DFT results

an antiparallel bilayer of MgCl2 on SnS2 in AbC AcB stacking (sites lettered from the bottom, anions in capitals, strained to a common lattice) was studied in rev-vdW-DF2 (remark: not checked against measurements), where its valence band maximum relative to the vacuum above equals -6.808 eV and its conduction band minimum relative to the vacuum above equals -5.321 eV.
Within DFT-LDA, a bilayer of α-In2Se3-type In2S3 (fourfold side up) on α-In2Se3-type In2S3 (fourfold side down) in AbBcA BaCcB stacking (at +4% biaxial strain, sites lettered from the bottom, anions in capitals) (remark: not checked against measurements) is found to have a valence band maximum relative to the vacuum above of -5.398 eV and a conduction band minimum relative to the vacuum above of -5.054 eV.
a bilayer of GaSe-type In2SSe (S-In-In-Se from the bottom) on GaSe-type In2SSe (Se-In-In-S from the bottom) in AbbA CbbC stacking (sites lettered from the bottom, anions in capitals) was studied in optB86b-vdW (remark: not checked against measurements), where its valence band maximum relative to the vacuum above equals -5.919 eV and its conduction band minimum relative to the vacuum above equals -4.750 eV.
a bilayer of GaSe-type GaInS2 (S-In-Ga-S from the bottom) on SnSe2 in AbC AbbA stacking (sites lettered from the bottom, anions in capitals, strained to a common lattice) was studied in DFT-LDA (remark: not checked against measurements), where its valence band maximum relative to the vacuum above equals -5.654 eV and its conduction band minimum relative to the vacuum above equals -5.039 eV.
a CuInP2S6-type monolayer of CuScP2Se6 (relaxed from a polar start, dipole pointing up) was studied in HSE06 on r2SCAN+rVV10 geometries (remark: not checked against measurements; another form is lower than the polar one), where its valence band maximum relative to the vacuum above (at K) equals -6.200 eV and its conduction band minimum relative to the vacuum above (at K) equals -3.777 eV.
Within HSE06 on r2SCAN+rVV10 geometries, an SnS-type monolayer of SnSiSSe (Si and S above, Sn and Se below) (relaxed from a polar start) (remark: not checked against measurements; another form is lower than the polar one) is found to have a valence band maximum relative to the vacuum above (at Γ) of -5.910 eV and a conduction band minimum relative to the vacuum above (at Y) of -4.656 eV.
Within rev-vdW-DF2 with spin-orbit coupling, a parallel GaSe-type InS/ZrSe2 heterobilayer (InS on top) in AbC/AbbA stacking (sites lettered from the bottom, anions in capitals, strained to a common lattice) (remark: not checked against measurements) is found to have a valence band maximum relative to the vacuum above (at Γ) of -5.760 eV, a share of the valence band maximum on layer 1 from the bottom of 100 %, a share of the valence band maximum on layer 2 from the bottom of 0.00 %, a conduction band minimum relative to the vacuum above (at M) of -5.344 eV, a share of the conduction band minimum on layer 1 from the bottom of 98 % and a share of the conduction band minimum on layer 2 from the bottom of 2 %.
α-In2Se3-prototype monolayer AlGaS2Se (top to bottom S-Ga-Se-Al-S) (the polar form is the one with its fourfold metal below, in the reversed form with its fourfold metal above, on the polar form's lattice) was studied in HSE06 on r2SCAN+rVV10 geometries (remark: not checked against measurements), where its valence band maximum relative to the vacuum above (at 0.12 of the way from Γ to M) equals -5.428 eV and its conduction band minimum relative to the vacuum above (at Γ) equals -3.274 eV.
Within HSE06 on r2SCAN+rVV10 geometries, a bilayer of PtSSe (S-Pt-Se from the bottom) on PtSSe (Se-Pt-S from the bottom) in AcB CaB stacking (sites lettered from the bottom, anions in capitals) (remark: not checked against measurements) is found to have a valence band maximum relative to the vacuum above (at 0.23 of the way from Γ to K) of -5.558 eV, a share of the valence band maximum on layer 1 from the bottom of 47 %, a share of the valence band maximum on layer 2 from the bottom of 53 %, a conduction band minimum relative to the vacuum above (at 0.50 of the way from Γ to M) of -4.135 eV, a share of the conduction band minimum on layer 1 from the bottom of 57 % and a share of the conduction band minimum on layer 2 from the bottom of 43 %.
Within HSE06 on r2SCAN+rVV10 geometries, a bilayer of WSiGeN4 (N-Ge-N-W-N-Si-N from the bottom) on MoSi2N4 in AbBcBbA CbBaBbC stacking (sites lettered from the bottom, anions in capitals, strained to a common lattice) (remark: not checked against measurements) is found to have a valence band maximum relative to the vacuum above (at Γ) of -5.217 eV, a share of the valence band maximum on layer 1 from the bottom of 94 %, a share of the valence band maximum on layer 2 from the bottom of 6 %, a conduction band minimum relative to the vacuum above (at K) of -3.072 eV, a share of the conduction band minimum on layer 1 from the bottom of 100 % and a share of the conduction band minimum on layer 2 from the bottom of 0.00 %.
Within rev-vdW-DF2 with spin-orbit coupling, a van der Waals heterobilayer of ZnBr2 (CdI2 structure) on ZrSe2, antiparallel, in AbC AcB stacking (sites lettered from the bottom, anions in capitals, strained to a common lattice) (remark: not checked against measurements) is found to have a valence band maximum relative to the vacuum above (at Γ) of -5.432 eV, a share of the valence band maximum on layer 1 from the bottom of 100 %, a share of the valence band maximum on layer 2 from the bottom of 0.00 %, a conduction band minimum relative to the vacuum above (at M) of -5.206 eV, a share of the conduction band minimum on layer 1 from the bottom of 99 % and a share of the conduction band minimum on layer 2 from the bottom of 1 %.
Within DFT-LDA, 6-layer MoS2 in AbA CaC BcB CaC AbA BcB stacking (sites lettered from the bottom, anions in capitals) (remark: not checked against measurements) is found to have a valence band maximum relative to the vacuum above of -5.532 eV and a conduction band minimum relative to the vacuum above of -4.792 eV.
Within DFT-LDA, an antiparallel bilayer of H-WTe2 on ZrS2 in AbC AcA stacking (sites lettered from the bottom, anions in capitals, strained to a common lattice) (remark: not checked against measurements; rough, as the gap is nearly or fully closed) is found to have a valence band maximum relative to the vacuum above of -5.040 eV and a conduction band minimum relative to the vacuum above of -5.144 eV.
Within DFT-LDA, a 6-layer WSe2 with stacking sequence AbA-BcB-AbA-BcB-CaC-AbA (sites lettered from the bottom, anions in capitals) (remark: not checked against measurements) is found to have a valence band maximum relative to the vacuum above of -5.161 eV and a conduction band minimum relative to the vacuum above of -4.244 eV.
Within r2SCAN+rVV10, a bilayer of GaSe-type Ga2SSe (S-Ga-Ga-Se from the bottom) on GaS in AbbA BaaB stacking (sites lettered from the bottom, anions in capitals, strained to a common lattice) (remark: not checked against measurements) is found to have a valence band maximum relative to the vacuum above (at 0.14 of the way from Γ to K) of -5.928 eV, a share of the valence band maximum on layer 1 from the bottom of 52 %, a share of the valence band maximum on layer 2 from the bottom of 48 %, a conduction band minimum relative to the vacuum above (at M) of -3.620 eV, a share of the conduction band minimum on layer 1 from the bottom of 57 % and a share of the conduction band minimum on layer 2 from the bottom of 43 %.
Within optB86b-vdW, SnSSe/ZrS2 heterobilayer (top/bottom) in AbC/BaC stacking, upper layer S-Sn-Se bottom to top (sites lettered from the bottom, anions in capitals, strained to a common lattice) (remark: not checked against measurements) is found to have a valence band maximum relative to the vacuum above of -5.964 eV and a conduction band minimum relative to the vacuum above of -5.243 eV.
a PtSSe (S-Pt-Se from the bottom) on SnS2 bilayer in AbC BcA stacking (sites lettered from the bottom, anions in capitals, strained to a common lattice) was studied in r2SCAN+rVV10 (remark: not checked against measurements), where its valence band maximum relative to the vacuum above (at 0.31 of the way from Γ to K) equals -5.718 eV, its share of the valence band maximum on layer 1 from the bottom equals 13 %, its share of the valence band maximum on layer 2 from the bottom equals 87 %, its conduction band minimum relative to the vacuum above (at M) equals -4.475 eV, its share of the conduction band minimum on layer 1 from the bottom equals 98 % and its share of the conduction band minimum on layer 2 from the bottom equals 2 %.
Within HSE06 on r2SCAN+rVV10 geometries, a GaSe-supported ZrSSe layer (Se-Zr-S bottom to top) in AbbA CaB registry (sites lettered from the bottom, anions in capitals, strained to a common lattice) (remark: not checked against measurements) is found to have a valence band maximum relative to the vacuum above (at 0.18 of the way from Γ to K) of -6.120 eV, a share of the valence band maximum on layer 1 from the bottom of 88 %, a share of the valence band maximum on layer 2 from the bottom of 12 %, a conduction band minimum relative to the vacuum above (at M) of -4.949 eV, a share of the conduction band minimum on layer 1 from the bottom of 0.00 % and a share of the conduction band minimum on layer 2 from the bottom of 100 %.
a bilayer of GaSe-type GaInS2 (S-Ga-In-S from the bottom) on SnS2 in AbC BccB stacking (sites lettered from the bottom, anions in capitals, strained to a common lattice) was studied in r2SCAN+rVV10 (remark: not checked against measurements), where its valence band maximum relative to the vacuum above (at 0.28 of the way from Γ to K) equals -6.806 eV, its share of the valence band maximum on layer 1 from the bottom equals 8 %, its share of the valence band maximum on layer 2 from the bottom equals 92 %, its conduction band minimum relative to the vacuum above (at M) equals -5.631 eV, its share of the conduction band minimum on layer 1 from the bottom equals 98 % and its share of the conduction band minimum on layer 2 from the bottom equals 2 %.
Within rev-vdW-DF2 with spin-orbit coupling, ZrSSe on ZrSe2 with the Se plane at the interface (Se-Zr-S upward), AbC AbC stacking (sites lettered from the bottom, anions in capitals, strained to a common lattice) (remark: not checked against measurements; rough, as the gap is nearly or fully closed) is found to have a valence band maximum relative to the vacuum above (at Γ) of -5.489 eV, a share of the valence band maximum on layer 1 from the bottom of 98 %, a share of the valence band maximum on layer 2 from the bottom of 2 %, a conduction band minimum relative to the vacuum above (at M) of -5.357 eV, a share of the conduction band minimum on layer 1 from the bottom of 55 % and a share of the conduction band minimum on layer 2 from the bottom of 45 %.
a CuInP2S6-type monolayer of CuInP2Se6 (at -1% biaxial strain, relaxed from a polar start, dipole pointing up) was studied in DFT-LDA (remark: not checked against measurements), where its valence band maximum relative to the vacuum above equals -5.422 eV and its conduction band minimum relative to the vacuum above equals -4.431 eV.
Within r2SCAN+rVV10, an antiparallel bilayer of CdBr2 in AbC AcB stacking (sites lettered from the bottom, anions in capitals) (remark: not checked against measurements) is found to have a valence band maximum relative to the vacuum above (at Γ) of -7.548 eV, a share of the valence band maximum on layer 1 from the bottom of 47 %, a share of the valence band maximum on layer 2 from the bottom of 53 %, a conduction band minimum relative to the vacuum above (at Γ) of -3.847 eV, a share of the conduction band minimum on layer 1 from the bottom of 51 % and a share of the conduction band minimum on layer 2 from the bottom of 49 %.
a bilayer of SnSSe (Se-Sn-S from the bottom) on SnSSe (S-Sn-Se from the bottom) in AbC AcB stacking (sites lettered from the bottom, anions in capitals) was studied in r2SCAN+rVV10 (remark: not checked against measurements), where its valence band maximum relative to the vacuum above (at 0.08 of the way from Γ to M) equals -6.624 eV, its share of the valence band maximum on layer 1 from the bottom equals 52 %, its share of the valence band maximum on layer 2 from the bottom equals 48 %, its conduction band minimum relative to the vacuum above (at M) equals -5.470 eV, its share of the conduction band minimum on layer 1 from the bottom equals 41 % and its share of the conduction band minimum on layer 2 from the bottom equals 59 %.
a bilayer of ZrSSe (S-Zr-Se from the bottom) on ZrSSe (Se-Zr-S from the bottom) in AcB AcB stacking (sites lettered from the bottom, anions in capitals) was studied in r2SCAN+rVV10 (remark: not checked against measurements), where its valence band maximum relative to the vacuum above (at Γ) equals -6.245 eV, its share of the valence band maximum on layer 1 from the bottom equals 50 %, its share of the valence band maximum on layer 2 from the bottom equals 50 %, its conduction band minimum relative to the vacuum above (at M) equals -5.256 eV, its share of the conduction band minimum on layer 1 from the bottom equals 50 % and its share of the conduction band minimum on layer 2 from the bottom equals 50 %.